| compound | symmetry | theory | remark | result |
|---|---|---|---|---|
| (001)-oriented Cs2Ag2PaTe4 surface | C222, No. 21 | r2SCAN+rVV10 | - | surface energy 0.38 J/m² |
| Hf2TiO6 | Pbcn | r2SCAN meta-GGA | - | density 8.08 g/cm³; cohesive energy 7.45 eV/atom |
| Nb2InSn | Pm, No. 6 | r2SCAN meta-GGA | - | density 8.09 g/cm³; energy above competing phases 63 meV/atom; cohesive energy 4.74 eV/atom; states at Fermi level 0.98 per eV per atom |
| YBiIrO5 | P21/c | r2SCAN+rVV10 | - | density 9.80 g/cm³; energy above competing phases 72 meV/atom; cohesive energy 5.56 eV/atom; states at Fermi level 0.32 per eV per atom |
| CdSn3As2 | P3m1, No. 156 | r2SCAN+rVV10 | - | energy of formation -0.04 eV per atom |
| Sn2Nb2O5 | C2/m | r2SCAN+rVV10 | the magnetic order is undecided | largest atomic moment 0.32 μB; magnetisation 0.01 T; size of the spin polarisation at Fermi level 14 %; lead of parallel spins over the best other order 0.0 meV per magnetic atom |
| Li5BO4 | Pmmn, No. 59 | r2SCAN meta-GGA | - | density 2.29 g/cm³; energy above competing phases 50 meV/atom; cohesive energy 4.78 eV/atom |
| Cs2AuSn | I-42m, No. 121 | HSE06 hybrid DFT | - | computed band gap 1.04 eV |